Within DFT-HSE06, LiRb₂Sb [F-43m, #216] is found to have an energy of formation of -0.4 eV/atom.